## OH-terminated amorphous SiO<sub>2</sub> (4.1 OH nm⁻²), reaction O-H* + Ge2H6 → O-GeH3* + GeH4, lateral cell area: 1.45 nm²
rev-vdW-DF2//r²SCAN+rVV10 results
remark: r2SCAN+rVV10 missed its lab check on barriers; one patch of a glass that a learned potential made; the slab has a lower form
activation energy from the adsorbed state: 2.01 eV
ΔE‡ relative to the separated reactants: 1.48 eV